optB88-vdW run on SrCu2S2 (I4/mmm) finished: Debye characteristic temperature from elastic data = 302.9 K
DFT (PBEsol) run on MoNbAs3 (C2/m) finished: average volume per atom = 17.8 Å3/atom